r²SCAN predicts that a vacancy–Ca defect pair (Va_O–Ca_Zr) in monoclinic ZrO2 (net charge 0, at the O lattice position having 3 Zr atoms 2.05 to 2.16 Å away) has a Bader partial charge q on one zirconium atom lying 5.2 Å from the defect center of 2.65 e.